Calculated properties

When intermetallic Ta3NbRu4 [No. 139] (at 4 gigapascals) is calculated with SevenNet-l3i5 (machine-learned potential), the atomic volume is 15.9 Å3/atom.
When TiMo7 [C2/m] is calculated with LDA, the atomic volume is 15.0 Å3/atom.